DFT results

Compound  Symmetry  Theory  Result
Cd2P3Cl  C2/c  G0W0 from r2SCAN (with r2SCAN's spin-orbit coupling added)  theoretical G0W0+SOC direct band gap 2.54 eV; theoretical ΔEg (direct minus fundamental, SOC-corrected G0W0) 0.45 eV
intermetallic Pt3AuZn4  I4/mmm, no. 139  DFT (r2SCAN)  enthalpy of formation -0.53 eV per atom